First-principles data

Crystal	Symmetry	System	Theory	Result
orthorhombic nickel monosilicide	No. 62	MnP-type, b < a < c, equibiaxial tensile strain in the (001) plane, relaxed along the plane normal	r²SCAN	Ni–Ni bond length (most elongated bond, biaxial strain ε = 0%) 2.644 Å; Ni–Ni bond length (most elongated bond, biaxial strain ε = 0.8%) 2.664 Å; Ni–Ni bond length (most elongated bond, biaxial strain ε = 2%) 2.693 Å; Ni–Ni bond length (most elongated bond, biaxial strain ε = 4%) 2.742 Å; Ni–Ni bond length (most elongated bond, biaxial strain ε = 6%) 2.792 Å; Ni–Ni bond length (most elongated bond, biaxial strain ε = 8%) 2.842 Å
NiAl	Pm-3m	in shear on (123) along [11-1], other stresses relaxed	r²SCAN	interatomic distance of the Ni-Ni neighbours stretched most by the load at 17.5% strain in shear 3.196 Å; interatomic distance of the Ni-Ni neighbours stretched most by the load at 21% strain in shear 3.283 Å; interatomic distance of the Ni-Ni neighbours stretched most by the load at 24.5% strain in shear 3.366 Å; interatomic distance of the Ni-Ni neighbours stretched most by the load at 27% strain in shear 3.425 Å; interatomic distance of the Ni-Ni neighbours stretched most by the load at 28% strain in shear 3.447 Å; interatomic distance of the Ni-Ni neighbours stretched most by the load at 29.8% strain in shear 3.489 Å